hybrid DFT (HSE06) predicts that NaFeS2O8 (space group C2/m, No. 12) (remark: not the ground state) has a computed largest Eg near the Fermi energy of 3.304 eV, a computed highest occupied to lowest unoccupied eigenvalue gap of 3.304 eV and a largest local magnetic moment (spin contribution) of 4.215 μB.

DFT (r2SCAN) predicts that Ag2Cu3Al5 (space group Cm, No. 8) has a lattice parameter a of 12.38 Å, a b-axis lattice constant of 4.142 Å, a c-axis lattice parameter of 7.220 Å and a lattice angle β of the conventional cell of 124.9 deg.

HSEsol predicts that a (100)-oriented surface of La2PtPd2 (space group Immm, No. 71) (12.4 Å thick film) (remark: doubtful: it includes the strain energy of another functional's geometry) has an E_surf of 1.28 J/m^2.

DFT (r2SCAN) predicts that a substitutional Zn impurity at the Ga site (Zn_Ga) (site 3 of 5) in Ga5N3P2 (space group R3m, No. 160) (1 out of 15) has an average DOS within approximately ±0.4 eV of the Fermi level of 0.073 states/eV per atom.

vdW-DF predicts that a (010)-oriented surface of YSc5P6 (space group C2/m, No. 12) (11.3 Å thick film) has a WF of 4.01 eV.

DFT-PBEsol predicts that a (010)-oriented surface of Sc3Mn2PdGe3 (space group Amm2, No. 38) (22.5 Å thick film) (remark: not the ground state) has a mean NN distance of 2.571 Å, a z_max − z_min of the slab's atomic positions of 21.42 Å and a minimum nearest-neighbour distance of 2.442 Å.

DFT-PBEsol gives a (010)-oriented surface of InGa2Al2Sb5 (space group Cm, No. 8) (4.4 Å thick film) an E_vac − E_VBM of 4.96 eV.

HSE12 gives a (001) film of ScAlN2 (about 8 Å thick ({100} on the underlying cubic axes), with Y for the outermost Sc) a computed band gap Eg of 0.45 eV.

HSEsol predicts that a (100)-oriented surface of HfNb5C4 (space group C2/m, No. 12) (6.6 Å thick film) (remark: doubtful: it includes the strain energy of another functional's geometry) has an E_surf of 2.51 J/m^2.

DFT-PBEsol gives the (11-20) surface of Ba2CdZnO2S2 (space group P3m1) (10.2 Å film) an E_vac − E_VBM of 4.49 eV.

optB88-vdW predicts that a (10-10)-oriented surface of Rb2AuCl (space group R-3m, No. 166) (5.4 Å thick film) has an E_vac − E_VBM of 4.70 eV.

SCAN predicts that 1T-TaS2 has an average DOS within approximately ±0.4 eV of the Fermi level of 0.455 states/eV per atom.